Calculated properties

scalar-relativistic r²SCAN predicts that a two-atom system of uncharged Ge and Tc in free space (lowest electronic state found, relative to the separate atoms) (remark: not checked against measurements) has an interaction energy (0.7 Å apart) of 626.4 eV, an interaction energy (0.8 Å apart) of 377.1 eV and an interaction energy (0.9 Å apart) of 236.3 eV.
r²SCAN+rVV10 gives Y adatom on a free-standing 1H-WS2 monolayer containing a single top-layer S vacancy (remark: this method missed its lab check) a binding energy (at its deepest site, against the free atom, positive if bound) of 5.47 eV, an energy relative to the free atom (at the transition state for passing through) of 2.59 eV, an energy relative to bulk Y (at its deepest site) of -1.14 eV, an energy relative to bulk Y (at the transition state for passing through) of 6.92 eV, an energy relative to an adatom on the pristine sheet (at its deepest site) of -3.49 eV and an energy relative to an adatom on the pristine sheet (at the transition state for passing through) of 4.57 eV.